Computed values

Task: estimate the DFT-r2SCAN result for In2CoY5 (space group Pbam, orthorhombic).
Answer: resistivity times mean free path along worst axis 62.4 ×10⁻¹⁶ Ω m²

Task: estimate the DFT-r2SCAN result for Sn4PtRh (space group P4/mmm, tetragonal).
Answer: bulk modulus 110 GPa